Calculated properties

Ti5CuAl4 intermetallic [P4/m], (130) face by DFT (r2SCAN) -> surface energy σ 1.76 J/m²
sodium lithium aluminum telluride Na2LiAl13Te20 [P1], (10-1) face by DFT (r2SCAN) -> surface energy σ 0.18 J/m²
In3Se2 [R-3m], (01-18) surface by r²SCAN+rVV10 -> surface energy σ 0.39 J/m²
Y4PoTe5(100) [Fdd2] by r²SCAN+rVV10 -> surface energy σ 0.50 J/m²
Ti3SbN [Pm-3m], (110) surface by DFT (r2SCAN) -> surface energy σ 1.54 J/m²
Sr2CaMoO6 [P21/c], (110) surface by DFT (r2SCAN) -> surface energy σ 1.04 J/m²
SiAs2O5(001) [P21] by DFT (r2SCAN) -> surface energy σ 0.04 J/m²
tantalum oxide triiodide(100) [C2/m] by r²SCAN+rVV10 -> surface energy σ 0.17 J/m²
actinium tungsten nitride AcWN3 [R3c], (02-21) face by r²SCAN+rVV10 (remark: may be polar) -> surface energy σ 1.86 J/m²
lanthanum titanium nitride LaTiN2 [P4/nmm], (103) face by DFT (r2SCAN) -> surface energy σ 1.23 J/m²
Na2HfTeO6 [P21/c], (001) surface by DFT (r2SCAN) -> surface energy σ 1.36 J/m²
scandium pyrosilicate(010) [P-1] by DFT (r2SCAN) -> surface energy σ 0.91 J/m²